First-principles data

RPBE-D3//r2SCAN+rVV10 run on SiCl4 on the Si(100)-(2×1):Cl surface, one Cl on every dimer atom, non-dissociative adsorption, θ = 0.85 nm⁻² (remark: not checked against measurements) finished: adsorption energy, defined as E(adsorbate/surface) − E(surface) − E(free adsorbate) = -0.25 eV
ωB97M-V//ωB97X-D3(BJ) run on gas-phase dissociation Ir(thd)(CO)2⁺ → Ir(CO)2⁺ + thd, thd: 2,2,6,6-tetramethyl-3,5-heptanedionato (remark: not checked against measurements; a ground state's spin is unsure) finished: fragmentation energy at 0 K = 5.17 eV